Computed values

According to PBEsol+SOC, CaGaSn [P63/mmc] has a phonon energy ħω below which 50% of the resistivity ρ(77 K) arises of 9.6 meV.